First-principles data

Ga2Al4P3As3 (Pmm2) by PET-OMAD-S+D3(BJ) (machine-learned potential) → elastic Debye temperature θ_D 390.5 K
intermetallic ZrIrPtZn (I-4m2) by GGA-PBEsol → elastic Debye temperature θ_D 307.7 K
strontium tin lead telluride (SrSnPbTe3) (Imm2) by GGA-PBEsol → elastic Debye temperature θ_D 186.2 K
sodium silver chloride (NaAg2Cl3) (I4/mmm) by GGA-PBEsol → elastic Debye temperature θ_D 192.2 K
scandium aluminum nitride (Sc2AlN3) (Pmmm) by GGA-PBEsol → elastic Debye temperature θ_D 946.8 K
intermetallic Ir2AuZn4 (Cmmm) by GGA-PBEsol → elastic Debye temperature θ_D 300.1 K
intermetallic HfNbWAl9 (Fmm2) by GGA-PBEsol → elastic Debye temperature θ_D 540.2 K
intermetallic ZrAuZn2 (F-43m) by GGA-PBEsol → elastic Debye temperature θ_D 209.2 K
indium gallium phosphide (In5Ga2P7) (I-4m2) by GGA-PBEsol → elastic Debye temperature θ_D 322.8 K
intermetallic BaSrGa (F-43m) by GGA-PBEsol → elastic Debye temperature θ_D 160.3 K
intermetallic WNi (P4/mmm) by GGA-PBEsol → elastic Debye temperature θ_D 383.0 K
intermetallic ScRhIr2 (P4/mmm) by GGA-PBEsol → elastic Debye temperature θ_D 386.5 K
NbRh2Cu (P4/mmm) by HSE06 hybrid DFT → elastic Debye temperature θ_D 440.3 K
GaAlSb2 (P-4m2) by GGA-PBEsol → elastic Debye temperature θ_D 267.3 K
ordered Ba0.2Ca0.8O (C2/m) by rigid-ion Morse (force field) → elastic Debye temperature θ_D 474.9 K
MgY2HfO6 (R-3) by GGA-PBEsol → elastic Debye temperature θ_D 473.9 K
CdBe4S2Se3 (Imm2) by GGA-PBEsol → elastic Debye temperature θ_D 400.6 K
magnesium cadmium zinc telluride (Mg2CdZnTe4) (P3m1) by GGA-PBEsol → elastic Debye temperature θ_D 176.8 K
potassium gallium telluride (KGaTe2) (I4/mcm) by GGA-PBEsol → elastic Debye temperature θ_D 169.9 K
Cd2Mg2SSe3 (P3m1) by GGA-PBEsol → elastic Debye temperature θ_D 212.7 K
BaK2HfSe3S (P1) by GGA-PBEsol → elastic Debye temperature θ_D 163.4 K
cadmium zinc sulfide (Cd3Zn4S7) (R3m) by GGA-PBEsol → elastic Debye temperature θ_D 280.1 K
SrPtO3 (Cmcm) by GGA-PBEsol → elastic Debye temperature θ_D 412.0 K
GaBN2 (P-4m2) by r2SCAN meta-GGA → elastic Debye temperature θ_D 952.4 K
NbVMo2 (Fm-3m) by GGA-PBEsol → elastic Debye temperature θ_D 404.9 K
intermetallic RhPt5 (C2/m) by GGA-PBEsol → elastic Debye temperature θ_D 280.7 K
Sr4SnGeO8 (C2/m) by GGA-PBEsol → elastic Debye temperature θ_D 485.3 K
Mg2Zn5STe6 (R3m) by GGA-PBEsol → elastic Debye temperature θ_D 209.9 K
ordered Hf0.5Zr0.5Cu (P4mm) by HSE06 hybrid DFT → elastic Debye temperature θ_D 314.9 K
intermetallic V2In (I4/mmm) by r2SCAN meta-GGA → elastic Debye temperature θ_D 457.7 K
Li2CaOTe (P4/mmm) by GGA-PBEsol → elastic Debye temperature θ_D 411.1 K
LuSc3B8 (P6/mmm) by HSE06 hybrid DFT → elastic Debye temperature θ_D 930.7 K